Calculated properties

Q: What does rev-vdW-DF2//r2SCAN+rVV10 give for the reaction [C2H3O2]* + MoCl5 → Cl* + [C2H3O2]MoCl4* at a full inhibitor layer of acetic acid (bound by AcOH + OH* → C2H3O2* + H2O; 4.1 per nm²) on a-MoO3 surface (4.1 OH nm⁻²) representing the native oxide of molybdenum (1.46 nm² supercell) (remark: not checked against measurements; a structure isn't fully relaxed; from a constrained structure, not a true saddle; one patch of a glass that a learned potential made; the reference layer relaxed to a lower form)?
A: The E_TS relative to the separated reactants is 0.20 eV and the ΔE‡ (from the adsorbed state) is 1.17 eV.

Q: What does rev-vdW-DF2//r2SCAN+rVV10 give for the reaction Ru(tmm)(CO)3 → Ru(tmm)(CO)2* + CO (Ru(tmm)(CO)3 = tricarbonyl(trimethylenemethane)ruthenium) at a full inhibitor layer of aniline (bound by aniline → C6H6N* + H*; 1.7 per nm²), less one molecule per cell, on bare amorphous HfO2 (1.19 nm² cell) (remark: not checked against measurements; one patch of a glass that a learned potential made; the reference layer relaxed to a lower form)?
A: The E_TS relative to the separated reactants is 0.61 eV, the ΔE‡ (from the adsorbed state) is 1.46 eV, the change in transition-state energy on inhibition, inhibited minus uninhibited, most favourable site on each surface is 0.18 eV, the ΔE_rxn (separated reactants → adsorbed products) is 0.22 eV and the reaction energy from the separated reactants to the separated products is 0.62 eV.

Task: estimate the optB88-vdW//r2SCAN+rVV10 result for the reaction [C4H9S]* + HfCp(OMe)3 → OMe* + [C4H9S]Hf(C5H5)(OMe)2 (HfCp(OMe)3 = (cyclopentadienyl)trimethoxohafnium) at a full inhibitor layer of butanethiol (bound by BuSH → C4H9S* + ½ H2; 6.1 per nm²) on bare Cu(111) (1.48 nm² cell) (remark: not checked against measurements; a surface atom is drawn up, over an unknown barrier; an inhibitor lifts off the surface, over an unknown barrier; from a constrained structure, not a true saddle).
Answer: E_TS relative to the separated reactants 2.75 eV and ΔE‡ (from the adsorbed state) 3.37 eV

Q: What does optB88-vdW//r2SCAN+rVV10 give for the reaction RuCpEt(CO)2 → Ru(C5H5)Et(CO)* + CO* (RuCpEt(CO)2 = dicarbonyl(cyclopentadienyl)(ethyl)ruthenium) at a full inhibitor layer of acetic acid (bound by AcOH → C2H3O2* + ½ H2; 5.6 per nm²) on clean (100) surface of TiN (1.78 nm² supercell) (remark: not checked against measurements; an unconfirmed saddle)?
A: The E_TS relative to the separated reactants is 1.70 eV, the ΔE‡ (from the adsorbed state) is 2.29 eV and the change in transition-state energy on inhibition, inhibited minus uninhibited, most favourable site on each surface is 2.20 eV.

Task: estimate the rev-vdW-DF2//r2SCAN+rVV10 result for the reaction HfCp(NMe2)3 → C11H22HfN3* + H* (by C-H scission; HfCp(NMe2)3 = (cyclopentadienyl)tris(dimethylamido)hafnium) at a full inhibitor layer of 1-octanethiol (bound by OctSH → C8H17S* + ½ H2; 5.7 per nm²) on pristine Ru(0001) (1.57 nm² supercell) (remark: not checked against measurements; from a constrained structure, not a true saddle; the inhibitors move aside, over an unknown barrier).
Answer: E_TS relative to the separated reactants 7.87 eV, ΔE‡ (from the adsorbed state) 8.31 eV and change in transition-state energy on inhibition, inhibited minus uninhibited, most favourable site on each surface 10.20 eV

Q: What does r2SCAN+rVV10 give for the reaction N-H* + HfCp(NMe2)3 → N-Hf(C5H5)(NMe2)2* + HNMe2 (HfCp(NMe2)3 = (cyclopentadienyl)tris(dimethylamido)hafnium) on amorphous Si3N4 surface with 4.3 NH2 nm⁻² and 4.3 NH nm⁻² (1.16 nm² supercell) (remark: this method missed its lab check on barriers; its edge-sharing tetrahedra may be unusually reactive; one patch of a glass that a learned potential made; the slab has a lower form)?
A: The E_TS relative to the separated reactants is -0.48 eV.

Task: estimate the optB88-vdW//r2SCAN+rVV10 result for the reaction O-H* + Mo(NMe2)4 → O-Mo(NMe2)3* + HNMe2 (Mo(NMe2)4 = tetrakis(dimethylamido)molybdenum) at a full inhibitor layer of bis(dimethylamino)dimethylsilane (bound by SiMe2(NMe2)2 + H* → SiC4H12N* + C2H7N; 2.1 per nm²), less one molecule per cell, on OH-terminated amorphous SiO2 (4.1 OH nm⁻²) (1.45 nm² supercell) (remark: not checked against measurements; one patch of a glass that a learned potential made; the reference layer relaxed to a lower form; the slab has a lower form).
Answer: E_TS relative to the separated reactants -0.52 eV, ΔE‡ (from the adsorbed state) 0.48 eV, ΔE_rxn (separated reactants → adsorbed products) -1.35 eV and reaction energy from the separated reactants to the separated products -0.85 eV

Q: What does optB88-vdW//r2SCAN+rVV10 give for the reaction [C8H20NSi]* + Hf(NMe2)4 → NMe2* + [C8H20NSi]Hf(NMe2)3* (Hf(NMe2)4 = tetrakis(dimethylamido)hafnium) at a full inhibitor layer of (tert-butyl)(dimethylamino)dimethylsilane (bound by SiMe2(tBu)(NMe2) → SiC8H20N* + ½ H2; 2.0 per nm²) on pristine W(110) (1.48 nm² supercell) (remark: not checked against measurements; from a constrained structure, not a true saddle)?
A: The E_TS relative to the separated reactants is 3.29 eV and the ΔE‡ (from the adsorbed state) is 4.25 eV.

Q: What does r2SCAN+rVV10 give for the reaction O-[C3H9Si]* + MoCl5 → O-MoCl4* + [C3H9Si]Cl at a full inhibitor layer of (dimethylamino)trimethylsilane (bound by SiMe3(NMe2) + H* → SiC3H9* + C2H7N; 3.3 per nm²), less one molecule per cell, on OH/H-terminated Si0.5Ge0.5(100) (Si-OH and Ge-H on every dimer, alternating from side to side along the row) (1.22 nm² supercell) (remark: not checked against measurements; an electron may have moved between the precursor and the surface; one random arrangement of the alloy)?
A: The E_TS relative to the separated reactants is 1.24 eV and the ΔE‡ (from the adsorbed state) is 2.37 eV.

Task: estimate the rev-vdW-DF2//r2SCAN+rVV10 result for the reaction [C5H4N]* + HfCl4 → Cl* + [C5H4N]HfCl3* at a full inhibitor layer of pyridine (bound by pyridine → C5H4N* + ½ H2; 5.2 per nm²) on distorted bare cubic TaN(100) surface (1.54 nm² supercell) (remark: not checked against measurements; from a constrained structure, not a true saddle; the ideal slab's distortion is peculiar to this cell; the reference layer relaxed to a lower form).
Answer: E_TS relative to the separated reactants 3.88 eV

Task: estimate the rev-vdW-DF2//r2SCAN+rVV10 result for the reaction HfCl4 → HfCl3* + Cl* at a full inhibitor layer of aniline (bound by aniline → C6H6N* + H*; 3.6 per nm²) on bare CoSi2(111), ending in a Si-Co-Si trilayer (1.10 nm² cell) (remark: not checked against measurements; the top may be a constrained point on the way into the layer).
Answer: E_TS relative to the separated reactants 0.76 eV and change in transition-state energy on inhibition, inhibited minus uninhibited, most favourable site on each surface 1.56 eV

Task: estimate the rev-vdW-DF2//r2SCAN+rVV10 result for the reaction [C5H15NSi]* + HfCl4 → [C5H15NSi]·HfCl4 at a full inhibitor layer of (dimethylamino)trimethylsilane (bound by SiMe3(NMe2) → SiMe3(NMe2)*; 0.9 per nm²) on amorphous Al2O3 with 7.2 F per nm² (1.11 nm² cell) (remark: not checked against measurements; one patch of a glass that a learned potential made; the slab has a lower form).
Answer: E_TS relative to the separated reactants 1.15 eV, ΔE‡ (from the adsorbed state) 2.29 eV, ΔE_rxn (separated reactants → adsorbed products) 0.37 eV and reaction energy from the separated reactants to the separated products 1.11 eV